cubic ordered Zn0.25Cd0.75O (space group P-43m)
functional: PBE
B0: 100 GPa

cubic ordered SnAs0.75P0.25 (space group Pm-3m)
functional: PBEsol
electronic DOS in a window of about ±0.4 eV centered on the Fermi energy: 0.368 states/eV per atom

hexagonal actinium nitride (space group P6_3mc), Ac-site La, 1/18 substitution
functional: MACE-MPA-0 (machine-learned potential)
substitutional energy: -0.45 eV

zinc-blende GaSb (space group F-43m)
functional: PBE
polycrystalline P-wave velocity: 3.972 km s⁻¹
speed of sound (shear waves, polycrystal): 2.333 km s⁻¹
Debye characteristic temperature from elastic data: 247.7 K
observed: longitudinal speed of sound 4.26 km/s (298 K), transverse speed of sound 2.52 km/s, Debye temperature 269 K (zincblende, calorimetric, low-temperature limit)

IrO2 (space group Pa-3), (001) surface, 12.2 Å film
functional: r2SCAN
surface energy σ: 2.13 J m⁻²

cubic cobalt antimony sulfide (space group P2_13), (001) facet, 11.7 Å thick
functional: PBE
VBM depth below vacuum: 4.69 eV

tetragonal ordered GaSb0.5As0.25P0.25 (space group P-42m)
functional: LDA
heat of formation: -0.22 eV per atom

orthorhombic Sr4In2PN (space group Amm2), (010) facet, 5.9 Å thick
functional: PBE
surface energy σ: 0.65 J m⁻²

ilmenite-type LiAsO3 (space group R-3), Bi substituting for As, 1 in 8
functional: LDA
a-axis length: 4.887 Å
unit cell dimension c: 13.93 Å
mean dopant-site bond length (CN = 6): 2.082 Å
change in average atomic volume: 3.807 %

monoclinic YCBr (space group C2/m), free-standing 2D crystal, 1 layer thick
functional: PBE+D3(BJ)
cleaving energy: 0.25 J m⁻²

monoclinic ordered Sc0.25Ga0.25Al0.5N (space group Pm), N-site O (next to 1 Al, 2 Ga and 1 Sc), doped with 12.5% O, biaxially strained by +1.6% in the (001) plane ({10-10} in parent hexagonal indices)
functional: PBE
remark: doubtful
net spin magnetisation per cell: 0.196 μ_B
largest local spin magnetic moment μ_spin: 0.037 μ_B

In4AsSb3 (space group Amm2)
functional: LDA
computed band gap: 0.00 eV

tetragonal ordered Mg0.5Cd0.5F2 (space group P4/mmm)
functional: PBE
mh* (harmonic average over directions): 2.050 m_0

tetragonal RuCuAl4 (space group I422), (100) facet, 9.0 Å thick
functional: vdW-DF-cx
electronic DOS in a window of about ±0.2 eV centered on the Fermi energy: 0.572 states/eV per atom

cristobalite silica (space group P4_12_12), (100) facet, 5.0 Å thick
functional: HSE06
computed band gap: 7.53 eV
observed: bulk SiO2 (phase not stated): band gap 9.0 eV (indirect)

Ga3AsSb2 (space group I-4m2), (100) surface, 4.2 Å film
functional: LDA
electron affinity χ: 4.25 eV

monoclinic ordered SnS1.75Se0.25 (space group Pm)
functional: PBE+D3(BJ)
remark: doubtful
electron effective mass m*: 0.37 m_0

IrPtSi2 (space group Pmn21)
functional: r2SCAN
remark: doubtful: the average over energy may be far from the value at the Fermi level itself, and can even change the other way
electronic DOS in a window of about ±0.4 eV centered on the Fermi energy: 0.132 states/eV per atom

CdSnS2 (space group R3m), sheet, 1 layer
functional: PBE+D3(BJ)
electron effective mass m*: 0.29 m_0

orthorhombic CoNiGeSi (space group Pmm2)
functional: PBE
electronic DOS in a window of about ±0.2 eV centered on the Fermi energy: 0.538 states/eV per atom
average band velocity magnitude at EF: 3.146 10⁵ m/s
Hill-averaged shear modulus GH: 49.30 GPa
E_VRH: 134.4 GPa
Hill-averaged Poisson ratio: 0.364
polycrystalline P-wave velocity: 5.576 km s⁻¹

Sb4S3Se3 (space group Pmc21), sheet, 1 layer
functional: PBE+D3(BJ)
heat of formation: -0.18 eV per atom

orthorhombic ordered Sn0.75Si0.25O2 (space group Immm)
functional: r2SCAN
volume per atom: 11.0 Å3/atom

cubic barium stannate (space group Pm-3m), Ba-site Sr, 1/7 substitution
functional: vdW-DF-C09
remark: doubtful: it includes the strain energy of another functional's geometry
substitutional energy: 0.28 eV

orthorhombic Sb2SSeI2 (space group Pmc2_1)
functional: MACE-MPA-0+D3(BJ) (machine-learned potential)
heat of formation: -0.53 eV per atom